First-principles data

PBEsol on HSE06 geometries predicts that Cd on Si's site in diamond cubic Si (Fd-3m) (charge -1, spin 1/2, about Cs symmetry, nucleus: Si with 4 Si at 2.35 to 2.36 Å, 6.07 Å from the atom with the most spin, mean of 2 alike) (remark: sensitive to the k-mesh) has a net spin on the atom (in its Voronoi cell) of 0.026 electrons.
DD-PBE0 on HSE06 geometries gives a native Si interstitial in zinc-blende SiC (3C polytype, charge +1, spin 1/2, about Cs symmetry, nucleus: Si with 4 C at 1.80 to 1.93 Å and 1 Si at 2.32 Å, 2.32 Å from the atom with the most spin) (remark: this charge is never the stable one; the state is in doubt) a net spin on the atom (in its Voronoi cell) of 0.024 electrons.